First-principles data

A free-standing 1.18 nm thick (111) film of Mo (space group Im-3m) (13 atomic layers, 300 K, current along [10-1]) was studied in PBEsol on rescaled r2SCAN geometries (remark: not checked against measurements), where its ballistic conductance per width (Fermi level shifted by -0.2 eV) equals 10.2 G₀/nm, its ballistic conductance per width (Fermi level shifted by -0.1 eV) equals 9.46 G₀/nm, its ballistic conductance per width (Fermi level shifted by +0.1 eV) equals 6.90 G₀/nm and its ballistic conductance per width (Fermi level shifted by +0.2 eV) equals 8.27 G₀/nm. An O atom (neighbours Ga at 1.83 Å (which has 4 O), In at 2.15 Å (6 O), In at 2.16 Å (5 O); 2.68 Å from the defect) at interstitial H (charge -1; as H on metal; nearest metals Zn at 1.7 Å, In at 1.9 Å, Zn at 2.6 Å, Ga at 2.8 Å and Ga at 3.0 Å) in amorphous InGaZnO4 (cooled at 270 K/ps) was studied in HSE06 on r2SCAN geometries (remark: such values missed their lab check; a learned potential made the glass; usually not the lowest form at this charge), where its quadrupole coupling C_Q of ¹⁷O equals 5.50 MHz and its field-gradient asymmetry η equals 0.56. Within r2SCAN meta-GGA, wz-AlN:Zn,Si with 4.17% Zn and 4.17% Si as percentages of all cation sites (unstressed single-domain crystal, disorder represented by a single Al44Zn2Si2N48 quasirandom cell) (remark: not checked against measurements) is found to have an elastic constant C11 of 402 GPa, an elastic constant C12 of 137 GPa, an elastic constant C13 of 105 GPa, an elastic constant C33 of 386 GPa and an elastic constant C44 of 120 GPa. The reaction Ru(tmm)(CO)3 → C7H5O3Ru* + H* (by C-H scission; Ru(tmm)(CO)3 = tricarbonyl(trimethylenemethane)ruthenium) at a full inhibitor layer of trimethoxy(propyl)silane (bound by Si(nPr)(OMe)3 → SiC5H13O2* + CH2O* + ½ H2; 2.0 per nm²), less one molecule per cell, on pristine W(110) (1.48 nm² surface unit cell) was studied in rev-vdW-DF2//r2SCAN+rVV10 (remark: not checked against measurements; the reference layer relaxed to a lower form), where its transition-state energy (relative to the separated reactants) equals -3.84 eV, its activation barrier (from the adsorbed state) equals 0.16 eV, its shift of the transition-state energy by the inhibitor (inhibited less uninhibited surface, each at its best site) equals 1.16 eV and its reaction energy (from the separated reactants to the adsorbed products) equals -4.66 eV.